Calculated properties

r2SCAN predicts that Zn$_2$NF (space group Pna2$_1$, orthorhombic) has a 1D u$_{rms}$(Zn) at 0 K of 0.048 Å, a 1D u$_{rms}$(N) at 0 K of 0.054 Å and a 1D u$_{rms}$(F) at 0 K of 0.077 Å. r²SCAN+rVV10 predicts that SrSn3S4 (space group Pm) has a 1D u$_{rms}$(Sr) at 0 K of 0.045 Å, a 1D u$_{rms}$(Sn) at 0 K of 0.045 Å and a 1D u$_{rms}$(S) at 0 K of 0.056 Å. r²SCAN+rVV10 predicts that Ga$_5$P$_3$Te$_3$ (space group Pmm2, orthorhombic) has a 1D u$_{rms}$(Ga) at 0 K of 0.044 Å, a 1D u$_{rms}$(P) at 0 K of 0.048 Å and a 1D u$_{rms}$(Te) at 0 K of 0.040 Å. r²SCAN+rVV10 predicts that WO(P$_2$O$_7$) (space group C2/m, monoclinic) has a 1D u$_{rms}$(W) at 0 K of 0.028 Å, a 1D u$_{rms}$(P) at 0 K of 0.039 Å and a 1D u$_{rms}$(O) at 0 K of 0.060 Å.